Calculated properties

r²SCAN run on ZnCo2S4 in Fd-3m, #227 finished: density ρ = 4.70 g/cm^3, ΔE vs. competing phases = 5 meV atom⁻¹, cohesive energy = 3.89 eV atom⁻¹
r²SCAN run on Hf3InN in Pm-3m, #221 finished: density ρ = 12.50 g/cm^3, ΔE vs. competing phases = 165 meV atom⁻¹, cohesive energy = 6.05 eV atom⁻¹, total density of states (TDOS) at EF = 0.57 per eV per atom
r²SCAN run on Ca2Ir2Si2B in C2/m, #12 finished: density ρ = 7.13 g/cm^3, ΔE vs. competing phases = -12 meV atom⁻¹, cohesive energy = 5.71 eV atom⁻¹, total density of states (TDOS) at EF = 0.21 per eV per atom
r²SCAN run on LaFeSi in P4/nmm finished: density ρ = 5.97 g/cm^3, ΔE vs. competing phases = 62 meV atom⁻¹, cohesive energy = 4.90 eV atom⁻¹, total density of states (TDOS) at EF = 0.74 per eV per atom
r²SCAN run on UCo2Ga in P63/mmc finished: density ρ = 11.51 g/cm^3, ΔE vs. competing phases = 61 meV atom⁻¹, cohesive energy = 4.62 eV atom⁻¹, total density of states (TDOS) at EF = 1.13 per eV per atom
r2SCAN+rVV10 run on Mg3Bi2O in Cmcm, #63 finished: density ρ = 6.53 g/cm^3, ΔE vs. competing phases = 152 meV atom⁻¹, cohesive energy = 3.26 eV atom⁻¹, total density of states (TDOS) at EF = 0.16 per eV per atom
r2SCAN+U run on SmMnAlO5 in Pbam finished: density ρ = 5.95 g/cm^3, ΔE vs. competing phases = -38 meV atom⁻¹
r²SCAN run on La3CdO in Pm-3m, #221 finished: density ρ = 6.90 g/cm^3, ΔE vs. competing phases = -31 meV atom⁻¹, cohesive energy = 4.56 eV atom⁻¹, total density of states (TDOS) at EF = 0.66 per eV per atom
r²SCAN run on YVNi2Sn2 in R3m, #160 finished: density ρ = 7.25 g/cm^3, ΔE vs. competing phases = 43 meV atom⁻¹, cohesive energy = 4.53 eV atom⁻¹
r2SCAN+rVV10 run on MgCu2-type SrPt2 finished: density ρ = 13.46 g/cm^3, ΔE vs. competing phases = -89 meV atom⁻¹, cohesive energy = 5.66 eV atom⁻¹, total density of states (TDOS) at EF = 0.68 per eV per atom [experiment: density = 13.65 g/cm³ (Cu2Mg type (C15))]
r²SCAN run on Zr3N2 in R-3c, #167 finished: density ρ = 6.93 g/cm^3, cohesive energy = 6.91 eV atom⁻¹, total density of states (TDOS) at EF = 0.38 per eV per atom
r2SCAN+rVV10 run on Sc2BiP in P6_3/mmc, #194 finished: density ρ = 6.11 g/cm^3, ΔE vs. competing phases = 27 meV atom⁻¹, cohesive energy = 4.88 eV atom⁻¹, total density of states (TDOS) at EF = 0.46 per eV per atom